Computed values

Crystal; Space group; Method; Remark; Mixing energy relative to Sc3In2N5 and Sc3Al2N5 in the I4/mmm structure [meV atom⁻¹]
Sc6Al3InN10; Amm2; revPBE; doubtful: it includes the strain energy of another functional's geometry; 13.02